First-principles data

1. CrGeTe3 (R-3): r2SCAN+rVV10, averaged at 300 K mean hole effective mass mh* 0.63 m_0